WOCl4 on Si-terminated tetragonal WSi2(112) with 14.5 preadsorbed Si atoms/nm², 1.24 nm² cell
functional: r2SCAN+rVV10//rev-vdW-DF2
remark: the same calculation in rev-vdW-DF2 missed its lab check on clean surfaces; the surface itself rearranges; the layer rearranges into a lower form than its reference; an adsorbed state may be short-lived; the search may have missed a lower arrangement of the layer; the clean surface was searched harder than the layer
change in adsorption energy relative to the clean surface (positive = weaker binding): 0.33 eV

hafnon (HfSiO4), N replacing O complexed with Al replacing Si, charge +3, spin 1/2, about C1 symmetry, nucleus: Hf with 8 O at 2.00 to 2.41 Å, 3.29 Å from the atom with the most spin
functional: DD-PBE0 on HSE06 geometries
remark: the isotropic part lacks core polarization
isotropic hyperfine coupling constant of ¹⁷⁷Hf: 21.0 MHz
axial part (A∥ − A_iso)/2 of the ¹⁷⁷Hf hyperfine tensor: 2.98 MHz

Si0.5Ge0.5(100)-(2×1), with one F on each dimer atom, etch step F(g) → F (on the site's own Si), with the surface's Si-Si parted (the first reaction of F• near the Si-Ge dimer bond of (*GeF)(*Si)2SiF), at a site where one Si atom starts bonded to F at 1.59, Si at 2.35, Si at 2.36, Ge at 2.47 Å, 1.22 nm² cell
functional: rev-vdW-DF2//r2SCAN+rVV10
remark: r2SCAN+rVV10 missed its lab check on barriers; a barrierless path may exist; a lower path may exist; another bond may react more easily; its electronic state is in doubt; one random arrangement of the alloy; semilocal DFT tends to lower or remove radicals' barriers; the etchant has already bound at the start; the saddle may be that of another motion
E_a (relative to an intermediate): 0.63 eV
saddle-point energy relative to the separated reactants: -3.26 eV

a Ge dangling bond (backed by two O and one Ge) with P in place of the Ge near the interface of GeO2 on Ge(001) (model 2), 1.2 Å into the amorphous GeO2 from interface 1
functional: r2SCAN
remark: one site in one model; shallow levels aren't counted
single stable charge state over the full range of E_F in the Ge gap: 0.00 e